First-principles data

crystal; space group; system; functional; remark; result
YTeBr; Pmmn; +2% biaxial (001) strain at constant perpendicular cell length; r²SCAN+rVV10; -; "energy relative to the unstrained cell 7.592 meV/atom; mean in-plane stress, positive in tension 1.692 GPa"
RbKZnSn; P21/m; (001)-plane biaxial strain: +3.6%; DFT-r2SCAN; -; "energy relative to the unstrained cell 3.824 meV/atom; mean in-plane stress, positive in tension 0.448 GPa"
ditungsten nitride (W2N); P63/mmc; +4.5% biaxial (10-10) strain at constant perpendicular cell length; PET-MAD-S 1.6 (machine-learned potential); -; "energy relative to the unstrained cell 105.1 meV/atom; mean in-plane stress, positive in tension 28.75 GPa"
NaAg4Br5; I4/mmm; +0.8% biaxial strain in the (001) plane; MACE-MPA-0 (machine-learned potential); -; "energy relative to the unstrained cell 0.436 meV/atom; mean in-plane stress, positive in tension 0.331 GPa"
Cd2HgZnTe4; P3m1; sheared by +4.5% between the [0001] and [11-20] axes; DFT-PBEsol; -; "energy relative to the unstrained cell 2.605 meV/atom; shear stress 0.568 GPa"
Ti5VNiPd; Pmm2; +4.5% biaxial (100) strain at constant perpendicular cell length; DFT-r2SCAN; doubtful: two programs disagree under PBEsol; energy relative to the unstrained cell 60.39 meV/atom
ZrTiSnSe6; P3m1; under uniaxial strain of +1.5% in the [0001] direction, other dimensions fixed; r²SCAN+D3(BJ); -; "energy relative to the unstrained cell 0.562 meV/atom; uniaxial stress, positive in tension 0.476 GPa"
GaAl2P3; P3m1; -0.8% uniaxial strain parallel to [0001]; DFT-PBEsol; -; "energy relative to the unstrained cell 0.651 meV/atom; uniaxial stress, positive in tension -1.209 GPa"
Ba3Sb2O8; R-3m; (0001)-plane biaxial strain: -1.2%; PET-OMat-S (machine-learned potential); -; "energy relative to the unstrained cell 1.504 meV/atom; mean in-plane stress, positive in tension -1.130 GPa"
MgHg5Se4Te2; P3m1; (0001)-plane biaxial strain: -2%; DFT-r2SCAN; -; "energy relative to the unstrained cell 6.108 meV/atom; mean in-plane stress, positive in tension -1.586 GPa"
InGa2AlO6; R-3; (0001)-plane biaxial strain: +1.5%; DFT-r2SCAN; -; "energy relative to the unstrained cell 7.381 meV/atom; mean in-plane stress, positive in tension 7.366 GPa"
Zr8AgAuIn2; C2/m; (001)-plane biaxial strain: +3%; OFR2; doubtful; energy relative to the unstrained cell 11.09 meV/atom
MoNi4; I4/m; (001)-plane biaxial strain: +3%; SevenNet-0 (machine-learned potential); -; "energy relative to the unstrained cell 7.455 meV/atom; mean in-plane stress, positive in tension 3.122 GPa"
fluorite-type SrCl2; Fm-3m; -0.8% uniaxial strain along [110]; rVV10; -; "energy relative to the unstrained cell 0.175 meV/atom; uniaxial stress, positive in tension -0.246 GPa"
wurtzite ZnS; P63mc; +2.4% uniaxial strain along [11-20], other dimensions held; DFT (LDA); -; "energy relative to the unstrained cell 4.418 meV/atom; uniaxial stress, positive in tension 3.021 GPa"
BaMgAg2V2O8; P-3; +1.5% uniaxial strain along [1-100]; DFT-PBEsol; -; "energy relative to the unstrained cell 0.883 meV/atom; uniaxial stress, positive in tension 1.421 GPa"
NiAs-type titanium monosulfide; -; (10-10)-plane biaxial strain: -1.6%; MACE-MPA-0 (machine-learned potential); -; "energy relative to the unstrained cell 8.217 meV/atom; mean in-plane stress, positive in tension -5.572 GPa"
h-boron nitride; -; sheared by +4.5% between the [11-20] and [1-100] axes; rVV10; -; "energy relative to the unstrained cell 19.40 meV/atom; shear stress 15.26 GPa"
Ba6NaCd2In3; Immm; (010)-plane biaxial strain: +1%; PET-OMAD-S (machine-learned potential); -; "energy relative to the unstrained cell 0.539 meV/atom; mean in-plane stress, positive in tension 0.222 GPa"
Pb3O4; Pbam; +1.5% biaxial strain in the (100) plane, other dimensions held; DFT (LDA); -; "energy relative to the unstrained cell 3.462 meV/atom; mean in-plane stress, positive in tension 2.512 GPa"
wurtzite zinc telluride; -; (11-20)-plane biaxial strain: +3%; bond-order (force field); -; "energy relative to the unstrained cell 13.24 meV/atom; mean in-plane stress, positive in tension 2.480 GPa"
InGa4As2Sb3; Imm2; (001)-plane biaxial strain: +1%; MACE-MPA-0+D3(BJ) (machine-learned potential); -; "energy relative to the unstrained cell 1.031 meV/atom; mean in-plane stress, positive in tension 0.599 GPa"
zirconium diselenide (ZrSe2); R-3m; (0001)-plane biaxial strain: -1.5%; rev-vdW-DF2; -; "energy relative to the unstrained cell 4.839 meV/atom; mean in-plane stress, positive in tension -1.859 GPa"
ordered Ga0.5Al0.5As; P3m1; (0001)-plane biaxial strain: +1.5%; GFN1-xTB (tight binding); -; "energy relative to the unstrained cell 4.143 meV/atom; mean in-plane stress, positive in tension 1.866 GPa"